Simulation summary

Formula & Symmetry & Theory & Mean ε_∞ \\
\hline
trigonal O9 Sr4 V2 & No. 165 & DFT (r2SCAN) & 4.28 \\
La3O3S & R-3 & DFT (r2SCAN) & 7.59 \\
alpha-Sn2P2O7 & - & DFT (r2SCAN) & 3.37 \\
cubic pyrochlore Ca2Nb2O7 & - & DFT (r2SCAN) & 5.09 \\